DFT results

When orthorhombic CsPrZnTe3 (space group Cmcm, no. 63) is calculated with r2SCAN+rVV10, the heat of formation is -1.3 eV/atom.
We ran r2SCAN+rVV10 on CaEuN2 (space group C2/m) and found that its heat of formation is -1.0 eV/atom.
When tetragonal GdNiGa3Ge (001) (space group I4/mmm, no. 139) is calculated with DFT (r2SCAN), the E_surf is 1.1 J/m².
We ran DFT (r2SCAN) on tetragonal MnFe3 (210) (space group P4/mmm, no. 123) and found that its E_surf is 2.3 J/m².